[r²SCAN+U] SrUTaO6 in #163: m(U) = 0.90 μ_B